First-principles data

Crystal, Case, Functional, Remark, Mo-C distance at the transition state (a bond that the reaction breaks) [Å], Lower bound on the transition state's imaginary frequency [cm-1], Zero-point correction to the transition-state energy (relative to the separated reactants) [eV]
"4H-SiC(0001), with one H on each top Si atom", "reaction Mo(CO)6 → Mo(CO)5* + CO, 0.98 nm² cell", r2SCAN+rVV10, on the hexagonally stacked one of this polytype's two terraces; the saddle may be that of another motion, 3.52, 54, -0.05